Calculated properties

Zr3NiP2 (Pnma) by r2SCAN -> volume 16.8 Å³ per atom
Ge2O6Zr (Pbcn, No. 60) by r2SCAN+rVV10 -> volume 9.9 Å³ per atom